First-principles data

r²SCAN+rVV10 run on tetragonal CuIn2PSe2 (space group #119) finished: modulus of elasticity in shear = 26 GPa, modulus of elasticity in tension = 69 GPa
r²SCAN+rVV10 run on orthorhombic Ag2GeTe2S (space group #36) finished: modulus of elasticity in shear = 13 GPa, modulus of elasticity in tension = 35 GPa
r²SCAN run on orthorhombic TaVP (space group #62) finished: modulus of elasticity in shear = 127 GPa, modulus of elasticity in tension = 323 GPa
r²SCAN run on tetragonal Li4UO5 (space group #87) finished: modulus of elasticity in shear = 55 GPa, modulus of elasticity in tension = 137 GPa
r²SCAN+rVV10 run on rhombohedral Sb8S3 (space group #166) finished: modulus of elasticity in shear = 23 GPa, modulus of elasticity in tension = 57 GPa
r²SCAN run on hexagonal Rb3Se2S (space group #189) finished: modulus of elasticity in shear = 8 GPa, modulus of elasticity in tension = 20 GPa
r²SCAN run on monoclinic BiAl(BO3)2 (space group #5) finished: modulus of elasticity in shear = 20 GPa, modulus of elasticity in tension = 50 GPa
r²SCAN run on monoclinic Cu2GeS3 finished: modulus of elasticity in shear = 37 GPa, modulus of elasticity in tension = 96 GPa